## gas-phase reaction Mn(EtCp)2 + NH3 → Mn(EtCp)(NH2) + EtCpH
PBE0-D3(BJ) results
remark: not checked against measurements; the functionals disagree widely; a ground state's spin is unsure
ΔH(298 K) of reaction: 50.5 kJ mol⁻¹
ΔS_rxn at 298 K and 1 bar: 105 J/(mol K)